{"compound": "rhombohedral HfZr2Nb2O10", "space_group": "R-3m", "system": "biaxially strained by +1% in the (0001) plane", "method": "vdW-DF-C09", "remark": "doubtful", "density of states within about 0.4 eV of the Fermi level [states/eV per atom]": 0.516}